## rhombohedral calcium tin chloride CaSn3Cl8 (R-3m)
r2SCAN results
Eg (r2SCAN, no SOC): 2.81 eV

## C8H14O4 (P21/c)
r2SCAN results
Eg (r2SCAN, no SOC): 5.69 eV

## trigonal thallium bismuth cadmium chloride TlBiCdCl6 (P-31c)
r2SCAN results
Eg (r2SCAN, no SOC): 3.86 eV

## monoclinic Cl2 Cu2 I1 Rb1 (P2_1/m)
r2SCAN results
Eg (r2SCAN, no SOC): 2.50 eV

## monoclinic H2 O4 S1 (C2/c)
r2SCAN results
Eg (r2SCAN, no SOC): 7.11 eV

## hexagonal potassium tungsten phosphide K6WP4 (P6_3mc)
r2SCAN results
Eg (r2SCAN, no SOC): 1.25 eV

## rhombohedral rubidium potassium hydride RbKH2 (R-3m)
r2SCAN results
Eg (r2SCAN, no SOC): 3.54 eV

## BaAg2SiTeS3 (Cm)
r2SCAN results
Eg (r2SCAN, no SOC): 1.27 eV

## wolframite-type GaNbO4
r2SCAN results
Eg (r2SCAN, no SOC): 3.59 eV

## monoclinic Se2 Te1 Zn3 (Cc)
r2SCAN results
Eg (r2SCAN, no SOC): 1.77 eV

## rhombohedral O3 P1 Rb3 S1 (R3c)
r2SCAN results
Eg (r2SCAN, no SOC): 3.97 eV

## MgSb2F8 (C2/m)
r2SCAN results
Eg (r2SCAN, no SOC): 4.49 eV

## K3NaTe2 (Ibam)
r2SCAN results
Eg (r2SCAN, no SOC): 2.56 eV

## C7H6BNO2 (Fdd2)
r2SCAN results
Eg (r2SCAN, no SOC): 3.73 eV

## MgZn2WO6 (R3)
r2SCAN results
Eg (r2SCAN, no SOC): 3.04 eV

## Ba2WMoO8 (I-4)
r2SCAN results
Eg (r2SCAN, no SOC): 4.62 eV